Simulation summary

monoclinic cesium strontium hafnium oxide (Cs2SrHfO4) (space group Pc); r2SCAN; magnetic moment: 0.00 Bohr magnetons per atom
tetragonal yttrium hafnium zirconium antimonide (Y2HfZrSb2) (space group P-4m2); r2SCAN (remark: the magnetic order is undecided); maximum local magnetic moment: 0.11 μB; magnetisation μ_0M: 0.06 T; absolute spin polarisation at the Fermi level: 20 %; energetic preference for ferromagnetism over the lowest-lying alternative ordering: 2 meV per magnetic atom